DFT results

We ran r²SCAN on Al2ZnTe4 in No. 82 and found that its magnetization M is 0.00 μ_B/atom.
We ran r2SCAN+rVV10 on Ni5Cr in No. 65 (remark: the magnetic order is undecided) and found that its magnetization M is 0.83 μ_B/atom.
We ran r²SCAN on Mg8FeIn7F40 in C2 (remark: the magnetic order is undecided) and found that its magnetization M is 0.09 μ_B/atom.
We ran r2SCAN+rVV10 on CoW2B2 in No. 71 and found that its magnetization M is 0.00 μ_B/atom.